In3AlGaAs5 in No. 8 by DFT (PBEsol) => shortest distance between two atoms 2.451 Å
delafossite CuInO2, (10-10)-oriented surface, slab thickness = 3.9 Å by DFT (PBE) (remark: doubtful) => shortest distance between two atoms 1.744 Å